DFT results

1. CaZnO2 (Pmmn), -1.2% biaxial strain in the (001) plane: GGA-PBEsol strain-induced change in total energy 3.143 meV atom⁻¹, mean in-plane stress σ_∥ (positive = tensile) -3.395 GPa
2. MgIn2S4 (P63mc), +1% uniaxial strain along [1-100]: SevenNet-l3i5+D3(BJ) (machine-learned potential) strain-induced change in total energy 0.313 meV atom⁻¹, uniaxial stress (tension positive) 0.425 GPa
3. K₃BiAs₆Se₁₂ (P3̄), +1% uniaxial strain along [1-100]: PET-OMAD-S+D3(BJ) (machine-learned potential) strain-induced change in total energy 0.311 meV atom⁻¹, uniaxial stress (tension positive) 0.421 GPa
4. Ga₂NAs (R3m), +1.6% biaxial strain in the (0001) plane: SevenNet-0 (machine-learned potential) strain-induced change in total energy 3.747 meV atom⁻¹, mean in-plane stress σ_∥ (positive = tensile) 2.110 GPa
5. SiSn (F4̄3m), +1.5% biaxial strain in the (111) plane, other dimensions held: GFN1-xTB (tight binding) strain-induced change in total energy 5.465 meV atom⁻¹, mean in-plane stress σ_∥ (positive = tensile) 2.089 GPa
6. Fe₅Co₂Pt (R3m), +4.5% biaxial strain in the (0001) plane, other dimensions held: EAM (force field) strain-induced change in total energy 64.92 meV atom⁻¹, mean in-plane stress σ_∥ (positive = tensile) 17.73 GPa
7. K2NaGeOF5 (I4mm), +0.75% biaxial strain in the (110) plane: MACE-MPA-0+D3(BJ) (machine-learned potential) strain-induced change in total energy 0.437 meV atom⁻¹, mean in-plane stress σ_∥ (positive = tensile) 0.633 GPa
8. MnPb₄ (Fmmm), +1% biaxial strain in the (001) plane: CHGNet 0.3.0 (machine-learned potential) (remark: not the ground state) strain-induced change in total energy 0.714 meV atom⁻¹, mean in-plane stress σ_∥ (positive = tensile) 0.337 GPa
9. FeCo₅Pd (R3m), -2.4% uniaxial strain along [11-20]: PET-OMat-S (machine-learned potential) strain-induced change in total energy 4.693 meV atom⁻¹, uniaxial stress (tension positive) -5.689 GPa
10. hexagonal diamond Si (P63/mmc), -1.2% biaxial strain in the (11-20) plane: PET-OMat-S (machine-learned potential) strain-induced change in total energy 3.786 meV atom⁻¹, mean in-plane stress σ_∥ (positive = tensile) -2.491 GPa
11. In₅GaN₂As₄ (Cm), -2% biaxial strain in the (010) plane: GAM strain-induced change in total energy 6.573 meV atom⁻¹, mean in-plane stress σ_∥ (positive = tensile) -2.055 GPa
12. SrNiRuGe₂ (I4̄m2), -0.8% biaxial strain in the (100) plane: PET-OMat-S (machine-learned potential) strain-induced change in total energy 0.975 meV atom⁻¹, mean in-plane stress σ_∥ (positive = tensile) -1.060 GPa